Compound, Case, Method, Remark, E_mix (reference: In2S3 and In2Te3 sheets of the same type) [meV atom⁻¹]
In4TeS5, sheet, PBE, doubtful: the cell and its end members may not have kept one structure, 40.88